Calculated properties

According to PBEsol ΔSCF on r2SCAN+rVV10 geometries, a surface Mo atom (bonded to 10 Mo, and to 2 C and Ru of the adsorbate; 0.1 Å above the adsorbate-free surface's top heavy atom) beside intact adsorbed (benzene)(1,3-cyclohexadiene)ruthenium on bare Mo(110) (coverage 0.89 per nm²) (remark: its lab check passed, but had no case like this; partly dissociated, with a bond stretched by over 18%) has a core-level Mo 3d5/2 binding-energy shift (relative to the substrate's own line) of -0.10 eV.
According to RPBE ΔSCF on r2SCAN+rVV10 geometries, a Mo atom (bonded to 6 F) of intact adsorbed MoF6 on uncovered (111) face of CoSi₂ with a terminal silicon–cobalt–silicon trilayer (surface concentration Γ = 0.91 nm⁻²) (remark: not checked against measurements; partly dissociated, with a bond stretched by over 18%; at best metastable, as a reacted form is lower; about the mean of a spin-split line; less sure for a transition metal in a compound) has a core-level Mo 3d5/2 binding-energy shift (relative to Mo bonded to 6 F in gaseous MoF6, after adding the adsorbate-free surface's work function) of -8.59 eV.
At the RPBE ΔSCF on r2SCAN+rVV10 geometries level, a Mo atom (in Cl4Mo; bonded to 4 Cl, and to 3 Ni of the surface) of the adsorbed product of the step MoCl5 → MoCl4* + Cl* on clean Ni(111) (surface concentration Γ = 1.20 nm⁻²) (remark: not checked against measurements; the product may have lower forms; about the mean of a spin-split line; less sure for a transition metal in a compound) shows a core-level Mo 3d5/2 binding-energy shift (relative to Mo bonded to 6 C in gaseous hexacarbonylmolybdenum, after adding the adsorbate-free surface's work function) of -1.82 eV.